Calculated properties

Crystal	System	Method	Remark	Result
amorphous InGaZnO4 (cooled at 270 K/ps)	Zn atom (neighbours O at 1.93, 1.96, 2.17 and 2.38 Å; H at 1.66 Å; nearest metal In at 2.65 Å; 1.66 Å from the defect) at an O vacancy with one H 3.0 Å away (charge -1; as H on metal; the missing O was bonded to 1 In, 1 Ga and 1 Zn; the metals nearest to the vacant site are Zn at 1.6 Å, In at 2.0 Å, Ga at 2.5 Å, Zn at 3.1 Å and Zn at 3.5 Å)	r²SCAN	such values missed their lab check; a learned potential made the glass; it may ionize in a larger cell; metals trap two of the electrons, and in HSE06 such forms are almost never as stable as charge +1; includes a lasting rearrangement of the glass	C_Q (e²qQ/h) of ⁶⁷Zn 43.6 MHz; EFG asymmetry parameter η 0.36
amorphous In-Zn oxide (In:Zn = 1:3)	Zn atom (bonded to 5 O; 2.90 Å from the defect) at an O vacancy (charge +2; the missing O was bonded to 4 Zn; nearest metals Zn at 1.9 Å, Zn at 2.1 Å, Zn at 2.4 Å, Zn at 2.9 Å and Zn at 2.9 Å)	LAK on r²SCAN geometries	such values missed their lab check; a learned potential made the glass	C_Q (e²qQ/h) of ⁶⁷Zn 12.8 MHz